Calculated properties

## bare Ta(110) surface, ordered monolayer of the phosphonic acid C12H24F3O3P (R-PO(OH)2 → RPO3H* + ½ H2, R = 12,12,12-trifluorododecyl), surface density 4.35 molecules per nm², 1 in each cell
rev-vdW-DF2 results
remark: this kind of calculation missed its lab check; such tilts were far too large
chain tilt with respect to the substrate normal: 37 deg

## bare Re(0001) surface, ordered monolayer of the carboxylic acid C11H5F17O2 (R-COOH → RCOO* + ½ H2, R = 1H,1H,2H,2H-perfluorodecyl), surface density 3.81 molecules per nm², 1 in each cell
rev-vdW-DF2 results
remark: this kind of calculation missed its lab check; such tilts were far too large
chain tilt with respect to the substrate normal: 31 deg

## bare Au(111), ordered monolayer of the phosphonic acid C4H11O3P (R-PO(OH)2 → RPO3* + H2, R = butyl), 3.43 molecules per nm², 1 per cell
rev-vdW-DF2 results
remark: this kind of calculation missed its lab check; such tilts were far too large; without the herringbone reconstruction
chain tilt with respect to the substrate normal: 86 deg

## bare Al(111) surface, ordered monolayer of the phosphonic acid C4H11O3P (R-PO(OH)2 → RPO3* + H2, R = butyl), surface density 4.84 molecules per nm², 1 in each cell
rev-vdW-DF2 results
remark: this kind of calculation missed its lab check; such tilts were far too large; the molecules pull a cation off the surface, and may etch it
chain tilt with respect to the substrate normal: 40 deg